Aurivillius-phase SrBi2Ta2O9 (Cmc21, orthorhombic), substitutional silver impurity at the bismuth site (Ag(Bi)) / G0W0@r2SCAN + r2SCAN relaxation energies (remark: less sure for a partly filled d or f shell; the host's gap is unsure; not converged with the cell's size; not checked against measurements) / (3+/2+) defect level above the top of the valence band: 0.71 eV / (0/2-) defect level above the top of the valence band: 1.47 eV
Ag_6 adsorbed on TMS-functionalized α-cristobalite SiO2(101) (2.4 O-TMS and 2.4 OH groups per nm²), lowest form found, unreacted with the surface / r2SCAN+rVV10 (remark: this method missed its lab check; an atom lies within the surface; may include a change of the surface itself; includes the cost of raising sunken adatoms to the surface; the program warned about an electronic state) / ΔE for detaching one adatom to infinite separation on the surface: 2.08 eV
substitutional As on the Ga site near the interface of In0.5Ga0.5As grown pseudomorphically on InP(001), 5.2 Å into the In0.5Ga0.5As from interface 1, at a site bonded to 4 As / HSE06 hybrid DFT (remark: one site in one model; this method missed its lab check) / ET,vert(+1→0) − EV(In0.5Ga0.5As): 0.61 eV / E_rel (q: +1 → 0, after the vertical transition): 0.13 eV / ET,vert(0→+1) − EV(In0.5Ga0.5As): 0.35 eV / E_rel (q: 0 → +1, after the vertical transition): 0.12 eV / mass-weighted structural difference between the equilibrium geometries in charge states +1 and 0: 1.9 amu^½ Å
C (Fd-3m), Be on C's site next to Mg on C's site, charge -1, spin 1/2, about Cs symmetry, nucleus: Mg with 1 Be at 1.91 Å and 8 C at 1.94 to 2.57 Å, part of the defect, 2.01 Å from the atom with the most spin / r2SCAN on HSE06 geometries (remark: the isotropic part lacks core polarization) / isotropic part of the ²⁵Mg hyperfine tensor: 8.06 MHz / ²⁵Mg axial hyperfine parameter b (A∥ = a + 2b): -3.40 MHz
an adatom of Te on free-standing monolayer 2H-WSe2 / rev-vdW-DF2 (remark: not checked against measurements) / ΔEf (q = 0, solid Te reference): 1.60 eV
CH3O adsorbed on the (321) face of molybdenum already covered with 2.4 cyclopentadienyl ligands per square nanometer, 1.67 nm² cell / optB88-vdW//rev-vdW-DF2 (remark: the same calculation in rev-vdW-DF2 missed its lab check on clean surfaces; the layer has a lower arrangement that the search missed; the clean surface's cell may differ in width) / coverage-induced change in adsorption energy from the clean surface (positive if weaker): 0.34 eV
GaN, defect pair of interstitial nitrogen and a substitutional boron impurity at the gallium site (N(i)–B(Ga)), charge 0, Cs symmetry, local vibrational mode: the 9th highest of 10, in a phonon gap / r2SCAN meta-GGA / squared amplitude of the normalized mass-weighted eigenvector on one N atom at a distance of 1.36 Å from the defect N: 0.02
TaN (P-62m, hexagonal), interstitial carbon (C(i)) diffusion, at rest C takes a site of N and pushes that atom out / PBEsol on rescaled r2SCAN geometries (remark: not checked against measurements; the lowest interstitial has a host atom off its site, which may take a high barrier to reach; in the undisturbed crystal it would dissolve less, bind to vacancies much more strongly and perhaps move faster; a lower path may have been missed; reaching this path from the most stable site may cost more) / Em along [001] (no ZPE): 4.54 eV / diffusion barrier along [001] with r2SCAN zero-point correction: 4.54 eV
H-saturated 3C-SiC(001) (2×1) surface, reaction Al(CH3)3(g) + H* → Al(CH3)2* + CH4(g) (exchange with a surface group; the two bonds swap partners) at a surface Si atom, 1.52 nm² cell / transition-state theory on rev-vdW-DF2//r2SCAN+rVV10 (remark: not checked against measurements) / log10(k/s⁻¹) from the adsorbed state at 1100 °C: 8.3 / log10(k/s⁻¹) from the adsorbed state at 1350 °C: 9.0
SiO2 (amorphous, Si:OH = 6:1, model formula Si36O75H6), reaction Si-OH + H2S → Si-SH + H2O of one molecule with one Si-OH bond, at one 1.61 Å bond picked as typical, with the attacked Si bonded to 4 O, and the leaving O to 1 H and 1 Si at an angle of 117° to the bond / r2SCAN+rVV10 (remark: the glass is a bond-switching model; the highest of 2 saddles; a higher saddle may lie on the way) / calculated HOMO–LUMO gap of the transition-state cell at Γ: 4.16 eV
2×1-reconstructed Ge(100) slab with both atoms of every dimer singly H-terminated, Zr atom (in C9H17N2Zr; bonded to 2 N and 5 C, and to Ge of the surface) of the adsorbed product of the step Ge-H* + ZrCp(NMe2)3 → Ge-Zr(C5H5)(NMe2)2* + HNMe2, coverage 0.78 per nm² / r2SCAN on r2SCAN+rVV10 geometries (remark: the product may have lower forms) / atoms-in-molecules (AIM) charge on Zr in the ground state: 2.12 e / Q_Bader of Zr (final state, incl. core-hole charge): 1.89 e / gain in QTAIM electron population of the adsorbate due to the core hole (exaggerates the charge transfer): 0.45
N_O defect in a-Ga-Zn-O (Ga/Zn = 1/2), mean over 5 sites with 1 Ga + 3 Zn around the defect's anion, Fermi level at the conduction band minimum, against ½N2 and ½O2 / HSE06 hybrid DFT (remark: a learned potential made the glass; not checked against measurements, and a related check on crystals missed; a single hole may be bound too weakly) / ΔEf (charge 0): 4.65 eV
gaseous HfCl(OH), name: chloro(hydroxo)hafnium / binary-encounter-Bethe (BEB) theory on G0W0 levels//ωB97X-D3(BJ) (remark: not checked against measurements; the spin-orbit correction may lower a closed shell slightly too much) / σ_ion (total, electron impact, 8 eV): 0.255 Å² / σ_ion (total, electron impact, 10 eV): 1.04 Å² / σ_ion (total, electron impact, 12 eV): 1.72 Å² / σ_ion (total, electron impact, 15 eV): 3.47 Å² / σ_ion (total, electron impact, 20 eV): 5.95 Å² / σ_ion (total, electron impact, 30 eV): 8.82 Å²
reaction Ni(Cp)* → Ni* + (Cp)* on Ni/Si-terminated NiSi(010) (axes b < a < c) / rev-vdW-DF2 (remark: this method puts whole depositions too far uphill) / reaction energy with each species adsorbed separately: -0.24 eV
non-polar orthorhombic (Pbcn) HfO2 with Al on 3.12% of the cation sites, Y on 3.12% of the cation sites and compensating vacancies on 1.56% of the O sites, stress-free, one quasi-random Hf30AlYO63 cell / r2SCAN+rVV10 (remark: not checked against measurements) / pseudocubic lattice parameter, shortest axis: 4.942 Å / intermediate axis length of the pseudocubic unit cell: 5.181 Å / longest pseudocubic lattice constant: 5.639 Å
tetragonal P42/nmc ZrO2 co-doped with Al on 6.25% of cation sites and H on 3.12% of anion sites, stress-free, one quasi-random Zr30Al2O62H2 cell / DFT (PBEsol) (remark: not checked against measurements) / one third of the trace of the optical dielectric tensor: 5.47
16-formula-unit rock-salt MgO supercell with 2 Sc_Mg and 2 Li_Mg, lowest arrangement found, stress-free, space group C2/m, pseudocubic axes a ≤ b ≤ c / DFT-LDA (remark: the same calculation in PBEsol on the r2SCAN+rVV10 structure missed its lab check) / optical dielectric constant ε_opt (E ∥ a): 3.43 / bb component of the electronic dielectric tensor: 3.40 / ε∞ along c: 3.40
MgZnO2 (Pmc21) with Ce on 12.5% of the Zn sites (2.6×10²¹ cm⁻³), ordered alloy, periodic array of neutral dopants, at the undoped r2SCAN lattice, no spin-orbit coupling / TASK on r2SCAN geometries (remark: not checked against measurements; its carriers are neither clearly free nor bound) / mean energy of the lowest majority-spin Ce f level in the conduction band (above the valence band edge): 4.85 eV / bottom of the lowest majority-spin Ce f level in the conduction band (above the valence band edge): 4.66 eV / top of the lowest majority-spin Ce f level in the conduction band (above the valence band edge): 5.28 eV / filling of the lowest majority-spin Ce f level in the conduction band: 81 % / share on Ce of the lowest majority-spin Ce f level in the conduction band: 87 %
a single Co adatom on Ti(0001) under 1.5% of biaxial compression / DFT (PBEsol) (remark: the program warned about an electronic state; functionals disagree on its spin) / shortest distance to an Ti atom at the most stable adsorption site: 2.26 Å / height h at the preferred adsorption site, above the top atom of the clean surface: 1.50 Å / Hirshfeld spin moment (absolute value) of the adsorbed atom at its global-minimum adsorption site: 0.01 μB
pristine monoclinic HfO2(001), Cl atom (bonded to Si, and to Hf of the surface) of intact adsorbed SiMe3Cl, coverage 0.95 per nm² / HSE06 ΔSCF on r2SCAN+rVV10 geometries (remark: its lab check passed, but had no case like this; the surface is metastable, as it has a lower form; at best metastable, as a reacted form is lower; a bond of the surface opens) / Cl 2p3/2 core ionization energy (relative to the vacuum level of the surface with no adsorbate, calibrated using one experimental peak): 206.34 eV
AlN(10-10) fully covered with Al–NH2 and N–H groups (one adsorbate per top-layer Al or N), band of the less bonded N-H stretch of hydrogen-bonded NH2 bonded to Al (one mode per cell) at the reacting site after the step N-H* + HfCl4 → N-HfCl3* + HCl, 0.9 nm² cell / r2SCAN+rVV10 (remark: the product may have lower forms) / d_avg of the bonds involved in the stretching mode: 1.010 Å / H-bond contact distance between H and N: 2.60 Å
clean W(110) surface, surface W atom (bonded to H and 10 W, and to B of the adsorbate; level with the adsorbate-free surface's top heavy atom; one of 2 alike) beside the adsorbed product of the step B2H6 → H* + B2H5* (B2H6 dissociates at its B-H bond), coverage 0.88 per nm² / RPBE ΔSCF on r2SCAN+rVV10 geometries (remark: its lab check passed, but had no case like this; the product may have lower forms) / W 4f7/2 core-level binding energy relative to EF (calibrated against one experimental peak): 31.19 eV / W 4f7/2 chemical shift referenced to the substrate's own W 4f7/2 line: -0.20 eV
alpha-Al2O3, defect pair of a substitutional yttrium impurity at the aluminum site and a substitutional yttrium impurity at the aluminum site (Y(Al)–Y(Al)), charge +1, spin 1/2, about C1 symmetry, nucleus: Al with 6 O at 1.82 to 2.01 Å, 2.01 Å from the atom with the most spin / HSE06 hybrid DFT (remark: the isotropic part lacks core polarization) / aluminum-27 A-tensor principal value closest to zero: -8.73 MHz / aluminum-27 A-tensor principal value ranked second by magnitude: -14.7 MHz / ²⁷Al principal hyperfine constant Aii (largest in magnitude): -14.8 MHz
Si(100)-(2×1), with one OH and one H on each dimer, and every OH on the same side of the row, C atom (in a molecule with no bond to the surface; bonded to 3 H and S) of intact adsorbed MeSO3H, coverage 0.85 per nm² / r2SCAN ΔSCF on r2SCAN+rVV10 geometries (remark: its lab check passed, but had no case like this; the surface is metastable, as it has a lower form; at best metastable, as a reacted form is lower) / C 1s core ionization energy (relative to the vacuum level of the surface with no adsorbate, calibrated using one experimental peak): 291.04 eV